{"compound": "Pb₂Sn₂Te₃S", "space_group": "P4/mmm, tetragonal", "method": "LDA (VWN)", "remark": "doubtful: it includes the strain energy of another functional's geometry", "energy of mixing from PbSnS2 and PbSnTe2 in the P4/mmm structure [meV/atom]": 66.57}